Computed values

Compound, Functional, Closest Al separation at the diffusion saddle point (lowest-barrier hop) [Å], "Height h at the TS of the most favorable hop, above the top atom of the clean surface [Å]", Bader charge at the saddle point of the lowest-barrier hop [e], Adatom spin moment magnitude (Hirshfeld) at the lowest-barrier hopping saddle point [Bohr magnetons]
individual Au adatom on Al(111) at +1.5% (tensile) in-plane biaxial strain, r²SCAN+rVV10, 2.42, 1.66, -1.59, 0.00